Task: estimate the DFT (r2SCAN) result for tetragonal Ba3 S5 Sn1 (space group P4/ncc).
Answer: ρ_calc 4.36 g/cm^3, energy relative to the most stable decomposition products 23 meV/atom and cohesive energy per atom 4.51 eV/atom

Task: estimate the r2SCAN+rVV10 result for CsHf4Ti2Si10Te2 (space group P-4m2).
Answer: modulus of elasticity in shear 71 GPa and Young modulus 171 GPa

Q: What does DFT (r2SCAN) give for tetragonal B1 Na1 O5 Si1 Zn1 (space group I4)?
A: The net magnetization is 0.00 μB/atom.

Task: estimate the DFT (r2SCAN) result for hexagonal C5 Hf2 Mo1 Nb1 Zr1 (space group P63mc).
Answer: net magnetization 0.00 μB/atom

Task: estimate the r2SCAN+U result for monoclinic Mg5 Mn1 O6 (space group C2/m).
Answer: ρ_calc 3.92 g/cm^3 and energy relative to the most stable decomposition products 16 meV/atom

Task: estimate the r2SCAN+rVV10 result for the triclinic Br1 Cl4 I1 K2 Pb1 Sn1(010) surface (space group P-1).
Answer: surface energy 0.23 J/m²

Task: estimate the hybrid DFT (HSE06) result for hexagonal Al1 Ga2 S4 (space group P63/mmc).
Answer: theoretical band gap 2.23 eV

Q: What does DFT (r2SCAN) give for stannite Cu2HgSnTe4?
A: The bulk modulus B0 is 49 GPa.

Q: What does r2SCAN+rVV10 give for monoclinic F32 Ge7 Si1 Tc1 Ti3 (space group Cm) (remark: the magnetic order is undecided)?
A: The net magnetization is 0.11 μB/atom.

Task: estimate the DFT (r2SCAN) result for the (001) surface of Sr3NiCu2 (space group Pnma) (no spin).
Answer: workfunction 2.45 eV

Q: What does DFT (r2SCAN) give for tetragonal Ag1 Al4 Ga7 Ti4 (space group P-42m)?
A: The net magnetization is 0.00 μB/atom.

Task: estimate the hybrid DFT (HSE06) result for orthorhombic Ca1 O4 Sc1 Y1 (space group Pnma).
Answer: theoretical smallest direct band-gap energy Eg,dir 5.05 eV and theoretical electronic band gap Eg with SOC included 5.05 eV

Task: estimate the the study of adsorption in HSE06+D4 (starting from r2SCAN's structures) result for the (0001) surface of CdMnTeO6 (space group P312).
Answer: HSE06-D4 adsorption energy of H2O -1.12 eV, HSE06-D4 adsorption energy of NH3 -1.36 eV and H2O adsorption energy minus NH3 adsorption energy using HSE06 with Grimme's D4 dispersion correction 0.25 eV

Q: What does the study of doping limits (r2SCAN+rVV10, against HSE06's band edges) give for monoclinic B9 C2 N9 (space group Cm)?
A: The p-type Fermi-level pinning energy above the valence-band maximum is -1.08 eV, the n-type pinning energy below the CBM is -0.45 eV and the larger of the doping-limit offsets EC − E_lim(n) and E_lim(p) − EV is -0.45 eV.

Task: estimate the DFT (r2SCAN) result for Rb2Lu2Ti3O10 (space group P21/c).
Answer: formation enthalpy -3.26 eV/atom

Q: What does DFT (r2SCAN) give for LaNb4C4 (space group I4/m)?
A: The formation enthalpy is -0.59 eV/atom.